* α-Al2O3 (R-3c), interstitial Ir, charge +1, atom: Ir with 6 O at 2.01 to 2.54 Å and 2 Al at 2.20 to 2.36 Å, part of the defect: PBEsol ΔSCF on r2SCAN geometries (remark: such values missed their lab check, which had only other elements; the frozen core may make Ir's shifts too large) Ir 4f core-level binding energy shift relative to substitutional Ir on the Al site in charge state 0 -1.14 eV